freestanding (111)-oriented cubic Fm-3m HfO$_2$ thin film with a thickness of 5 cation layers, each surface carrying 2 added H$_2$O per 44 Å² / r2SCAN+rVV10 (remark: not checked against measurements; the film left that phase as it relaxed, and what it became depends on the search; sensitive to the arrangement of H) / absolute vacuum-level difference between the two surfaces: 0.00 eV